Calculated properties

Within B3LYP-D4/C-PCM with 12 explicit outer waters, the aqueous species PtCl(OH)3²⁻ (square-planar coordination, spin singlet) is found to have a mean bond length from Pt to Cl of 2.355 Å, a mean bond length from Pt to hydroxide of 2.045 Å, a number of hydrogen bonds donated to the outer waters of 0.00 and a number of hydrogen bonds accepted from the outer waters of 7.